Task: estimate the HSE06 (relaxed in HSE06) result for F on O's site in amorphous Ga-Zn oxide (Ga:Zn = 1:1) (at an O site originally bonded to Ga at 1.80 Å, Zn at 1.85 Å, Zn at 1.96 Å, Fermi level at the conduction band minimum, against ½F2 and ½O2) (remark: a learned potential made the glass; not checked against measurements; one site in one model; the ion has left its site, so it's more like an interstitial near a neutral vacancy).
Answer: formation energy (charge -1) 0.04 eV

Q: What does r2SCAN-D4//ωB97X-D3(BJ) give for the gas-phase dissociative ionization e⁻ + FeCp(SiH3)(CO) → FeCp(SiH3) + CO⁺ + 2 e⁻ (remark: not checked against measurements)?
A: The thermochemical threshold energy at 0 K is 15.64 eV.

Task: estimate the PBE0-D3(BJ) result for the gas-phase reaction AlBr3(NHMe2) → AlBr3 + HNMe2 (remark: this method missed its lab check).
Answer: bond dissociation enthalpy at 298 K 176.4 kJ/mol and reaction entropy at 298 K and 1 bar 168 J/(mol K)

Q: What does LDA give for Mn_Ni substitution at the Σ3 (111)[1-10] STGB in CsCl-type NiAl (7.04 solute atoms per nm²)?
A: The magnetic moment of the Mn solute is 2.35 μB.

Task: estimate the HSE06 result for substitutional Bi on the Ga site in freestanding GaSe monolayer (remark: such sites, shapes and spins missed their lab check).
Answer: net spin moment (charge -2) 0.0 μB, distance from the Bi atom to its nearest neighbour, Ga (charge -2) 2.63 Å and Bader charge of the Bi atom (charge -2) 0.18 e

Q: What does harmonic transition-state theory on r2SCAN+rVV10//rev-vdW-DF2 give for CH2C(CH2)NH2* → CH2C(CH2)NH* + H* on the Al-terminated θ-CuAl2(001) surface (remark: the same calculation in rev-vdW-DF2 missed its lab check on barriers)?
A: The log10 of the forward rate constant in s⁻¹ (200 °C) is 3.7, the log10 of the forward rate constant in s⁻¹ (300 °C) is 5.2 and the log10 of the forward rate constant in s⁻¹ (400 °C) is 6.2.

Q: What does TASK give for aluminum diboride in P6/mmm, hexagonal (remark: not checked against measurements)?
A: The Fermi surface area summed over both spins is 31.2 Å⁻², the mean Fermi velocity is 16.4 ×10⁵ m/s and the density of states at the Fermi level is 0.108 states/(eV atom).

Q: What does r2SCAN give for C on O's site next to N on O's site in monoclinic ZrO2 in P21/c (in its lowest form at each charge) (remark: the supercell may bias an open shell's anisotropy; not checked against measurements)?
A: The lowest principal value of the elastic dipole (positive if it expands the crystal) (charge +2, Fermi level at the valence band top) is 0.2 eV, the middle principal value of the elastic dipole (positive if it expands the crystal) (charge +2, Fermi level at the valence band top) is 1.7 eV and the highest principal value of the elastic dipole (positive if it expands the crystal) (charge +2, Fermi level at the valence band top) is 6.9 eV.

Task: estimate the transition-state theory on optB88-vdW//r2SCAN+rVV10 (no better than guessing on published processes) result for the initial uptake of bis(ethylbenzene)molybdenum after the inhibitor butanal (100 Pa; a full layer wherever it stays) on bare W(110) versus amorphous Si3N4 with 4.3 NH2 and 4.3 NH per nm² (precursor at 10 Pa) (remark: r2SCAN+rVV10 missed its lab check on sticking probabilities; first steps on ideal surfaces, not a film's selectivity; one patch of a glass that a learned potential made; the slab has a lower form; this approach missed its lab check on selectivity; uptake on Si3N4 is rough; uptake on W(110) may be too high).
Answer: log10 of the uptake rate on W(110) over that on Si3N4 (150 °C) -3.0, log10 of the uptake rate on W(110) over that on Si3N4 (250 °C) -2.3 and log10 of the uptake rate on W(110) over that on Si3N4 (350 °C) -1.9

Q: What does ωB97M-V//ωB97X-D3(BJ) give for the TaCl2⁻ + H dissociation channel of isolated TaHCl2⁻ (remark: not checked against measurements; a ground state's spin is unsure)?
A: The dissociation energy at 0 K is 2.55 eV.

Task: estimate the ωB97M-V without VV10//ωB97X-D3(BJ) result for gaseous GaHFCl (name: chlorofluorohydridogallium).
Answer: dipole moment 2.24 D

Task: estimate the r2SCAN ΔSCF on r2SCAN+rVV10 geometries result for a surface O atom (bonded to Si, and to Hf of the adsorbate; 0.3 Å below the adsorbate-free surface's top heavy atom) beside the adsorbed product of the step O-HfI3* + H2S → O-HfI2(SH)* + HI (earlier: HfI4 binds at O-H and loses I as HI) on (101)-oriented α-cristobalite SiO2 with a single-silanol surface concentration of 4.9 × 10¹⁴ cm⁻² (coverage 0.61 per nm²) (remark: its lab check passed, but had no case like this; the product may have lower forms).
Answer: core-level O 1s binding energy (from the vacuum level of the adsorbate-free surface, calibrated to one measured line) 537.09 eV, core-level O 1s binding-energy shift (relative to the substrate's own line) -0.88 eV, initial-state part of the O 1s shift (relative to the substrate's own line) -0.05 eV and final-state (screening) part of the O 1s shift (relative to the substrate's own line) -0.83 eV